Al (Fm-3m), interstitial H at the 1/2⟨110⟩ 60° dislocation, Burgers vector 1/2⟨110⟩, line along ⟨110⟩, glide plane (111), one defect per 8.5 Å of line
functional: GGA-PBEsol
shortest bond length of H at the dislocation core: 1.86 angstrom
Löwdin charge on H at the dislocation core: -0.08 e
distance of the lowest-energy site from the dislocation core centre: 4.5 angstrom
ΔV/V (Voronoi) of its most favorable site in the clean core: 2.3 %

molybdenum (Im-3m), 1/2⟨111⟩ screw dislocation with an H interstitial, Burgers vector 1/2⟨111⟩, line along ⟨111⟩, one defect per 8.1 Å of line
functional: GGA-PBEsol
bulk value of the shortest H bond length: 1.82 angstrom
Löwdin atomic charge on H (bulk): -0.13 e

gallium arsenide (F-43m), H_i at the As-terminated core of the 90° Shockley partial, Burgers vector 1/6⟨112⟩, line along ⟨110⟩, glide plane (111), core structure: glide set, with the double-period reconstruction, one defect per 16.0 Å of line
functional: r²SCAN
shortest bond length of H at the dislocation core in the -1 charge state: 1.52 angstrom
net atomic charge of H at the dislocation core from Löwdin population analysis, charge state -1: -0.01 e
distance from the dislocation core center to the most stable site, q = -1: 1.8 angstrom
excess Voronoi volume, in the undecorated dislocation core, of the lowest-energy site for defect charge -1: 2.4 %

Ge (Fd-3m), interstitial H at the 90° Shockley partial, Burgers vector 1/6⟨112⟩, line along ⟨110⟩, glide plane (111), core structure: glide set, with the double-period reconstruction, one defect per 16.1 Å of line
functional: r²SCAN
shortest bond length of H at the dislocation core in the -1 charge state: 1.58 angstrom
net atomic charge of H at the dislocation core from Löwdin population analysis, charge state -1: -0.10 e
distance from the dislocation core center to the most stable site, q = -1: 1.9 angstrom
excess Voronoi volume, in the undecorated dislocation core, of the lowest-energy site for defect charge -1: 3.8 %